Simulation summary

We ran r²SCAN on HSE06 geometries on a complex of a F dopant on an O site and a Zn dopant on a Sn site in rutile tin(IV) oxide (charge 0, spin 1/2, about Cs symmetry, nucleus: Sn with 6 O at 2.01 to 2.08 Å, 4.71 Å from the atom with the most spin) (remark: the isotropic part lacks core polarization) and found that its ¹¹⁹Sn isotropic hyperfine parameter is 20.5 MHz and its A_dip(¹¹⁹Sn) (A∥ = A_iso + 2A_dip) is 0.39 MHz.